A Bi dopant on a Ge site (BiGe) in cristobalite-like germanium diselenide (I4̄2d) was studied in hybrid DFT (HSE06), where its dNN(Bi–Se) at q = +1 equals 2.64 Å, its bismuth displacement from the lattice site in the +1 charge state equals 0.43 Å, its dNN(Bi–Se) at q = 0 equals 2.69 Å, its bismuth displacement from the lattice site in the 0 charge state equals 0.08 Å, its dNN(Bi–Se) at q = -1 equals 2.71 Å and its bismuth displacement from the lattice site in the -1 charge state equals 0.55 Å. Within PBE0-D3(BJ) on r²SCAN+rVV10 geometries, the reaction Nb-O + NH3 → Nb-NH2 + H-O of one molecule with one Nb-O bond in amorphous phase of Nb₂O₅ (one bond chosen as representative, 2.05 Å long, coordination 7 O at the attacked Nb and 2 Nb at the leaving O, angle at that O 110°) (remark: barely checked against measurements; a learned potential made the glass; other bonds change too; probably about 0.2 eV too low, to judge by coupled cluster on molecules; the search is unsure in glasses with a metal; the attacked bond doesn't fully break) is found to have a transition state energy ETS (referenced to the free gas and pristine glass) of 1.42 eV. the transition state for O diffusion into W(100) (θ_O = 1.2 atoms/nm², between the lowest surface minimum and the lowest subsurface minimum at depth ≤ 2.15 Å) was studied in rev-vdW-DF2, where its vertical offset of O above the highest atoms of the clean substrate equals -2.44 Å, its r(O–nearest W) equals 1.97 Å and its net Bader charge of O equals -1.23 e. the gas-phase dissociative electron attachment e⁻ + P(NHMe)3 → P(NHMe)2 + NHMe⁻ was studied in ωB97M-V//ωB97X-D3(BJ) (remark: not checked against measurements), where its minimum energy thermochemically required for the reaction at 0 K equals 2.91 eV. Within r²SCAN+rVV10, the reaction Si-H* + SiH2(NHtBu)2 → Si-SiH2(NHtBu)* + tBuNH2 (ligand exchange on a hydrogen-ended surface) on Si(100)-2×1 slab with the dangling bond of every dimer atom saturated by one H (calculated in a cell of 1.18 square nanometers) (remark: crowded by its periodic images; the saddle may be that of another motion) is found to have a zero-point correction to the barrier height measured from the adsorbed reactants of 0.11 eV and a ΔZPE (separated reactants → transition state) of 0.11 eV. Within transition-state theory on HSE06-D3(BJ)//r²SCAN+rVV10, the reaction Bi(CH3)3(g) → Bi(CH3)2* + CH3* (dissociative adsorption; Bi(CH3)2 goes to the In atom and CH3 to the P atom) at the two atoms of one dimer (bare In and bare P) on clean InP(001)-2×4 with mixed dimers (2.77 nm² cell) (remark: r2SCAN+rVV10 missed its lab check on barriers) is found to have a log10 of the barrier-crossing rate in s⁻¹ per vacant site from the gas phase at 400 °C and 1 Torr of -9.9, a log10 of the barrier-crossing rate in s⁻¹ per vacant site from the gas phase at 550 °C and 1 Torr of -7.7, a log10 of the barrier-crossing rate in s⁻¹ per vacant site from the gas phase at 700 °C and 1 Torr of -6.2, a log10(k/s⁻¹) from the adsorbed state at 400 °C of -4.2, a log10(k/s⁻¹) from the adsorbed state at 550 °C of -1.1 and a log10(k/s⁻¹) from the adsorbed state at 700 °C of 1.0. An O atom (neighbours In at 2.14 Å (which has 4 O), In at 2.15 Å (5 O), In at 2.29 Å (5 O), In at 2.37 Å (6 O)) in amorphous In-Ga oxide (In:Ga = 3:1) (defect-free, quenched sample 6, 1 eV broadening, energy scale calibrated to ZnO's measured peak) was studied in r²SCAN with a full core hole (remark: not checked against measurements; a learned potential made the glass), where its X-ray absorption cross-section σ at O K-edge peak 1 of 3 equals 1.54 Mb, its peak absorption cross section at the oxygen K edge (2nd peak out of 3) equals 0.66 Mb and its O K-edge XAS peak height (absolute cross section, 3rd of 3 peaks) equals 0.51 Mb. A Co dopant on an Al site (CoAl) in ordered AlSb₀.₇₅As₀.₂₅ (P4̄3m) (ordered phase of the alloy) was studied in DD-RSH-CAM, where its dNN(Co–As) at q = 0 equals 2.50 Å, its cobalt displacement from the lattice site in the 0 charge state equals 0.10 Å, its dNN(Co–As) at q = -1 equals 2.50 Å and its cobalt displacement from the lattice site in the -1 charge state equals 0.05 Å.